hydrogenated amorphous SiC with 42 atomic percent hydrogen (simulated as Si40C44H60), reaction Si-H + H2S → Si-SH + H2 of one molecule with one Si-H bond, at one 1.5 Å bond picked for a low transition state, with the attacked Si bonded to 1 H and 3 C, and the leaving H to 1 Si, before the molecule comes by r²SCAN+rVV10 (remark: the glass is a bond-switching model) → net atomic charge on the attacked Si (Bader) 2.70 e, AIM charge on the departing hydrogen atom -0.67 e
amorphous SiO2 with one OH group per six Si atoms (Si36O75H6 model), reaction Si-OH + CH3OH → Si-OCH3 + H2O of one molecule with one Si-OH bond, at one 1.62 Å bond picked for a low product, with the attacked Si bonded to 4 O, and the leaving O to 1 H and 1 Si at an angle of 115° to the bond, at the transition state by r²SCAN+rVV10 (remark: the glass is a bond-switching model) → net atomic charge on the attacked Si (Bader) 3.27 e, AIM charge on the departing oxygen atom -1.39 e, Bader charge of the molecule-derived O -1.32 e, AIM charge on the hydrogen atom being transferred 0.65 e
hydrogenated silicon-rich silicon nitride (SRN, a-SiN:H, H atomic fraction 13%) represented by Si52N56H16, reaction Si-H + HBr → Si-Br + H2 of one molecule with one Si-H bond, at one 1.48 Å bond picked as typical, with the attacked Si bonded to 1 H, 2 N and 1 Si, and the leaving H to 1 Si, before the molecule comes by r²SCAN+rVV10 (remark: the glass is a bond-switching model) → net atomic charge on the attacked Si (Bader) 1.90 e, AIM charge on the departing hydrogen atom -0.66 e
a-Si:H with 10 at.% H (H12Si108 model), reaction Si-H + H2S → Si-SH + H2 of one molecule with one Si-H bond, at one 1.49 Å bond picked as typical, with the attacked Si bonded to 2 H and 2 Si, and the leaving H to 1 Si, with the molecule beside it, before it reacts by r²SCAN+rVV10 (remark: a learned potential made the glass) → net atomic charge on the attacked Si (Bader) 1.32 e, AIM charge on the departing hydrogen atom -0.65 e, Bader charge of the molecule-derived S 0.02 e, AIM charge on the hydrogen atom being transferred -0.05 e